Calculated properties

substitutionally doped 2H-MoS2 (P63/mmc, Re on Mo, site fraction 12.5%, N_Re = 2.3×10²¹ cm⁻³), bulk layered compound, periodic impurities in the neutral charge state, lattice vectors from r2SCAN+rVV10 before doping, SOC off by HSE06 on r2SCAN+rVV10 geometries (remark: not checked against measurements) -> mean E − E_VBM of the Re d level in the CB 1.68 eV, energy above the valence band edge of the bottom of the conduction-band Re d level 1.34 eV, E_max(Re d level in CB) − E_v 1.86 eV, filling factor of the Re d level inside the conduction band (CB) 11 %, Re contribution to the Re d-derived level in the conduction band 34 %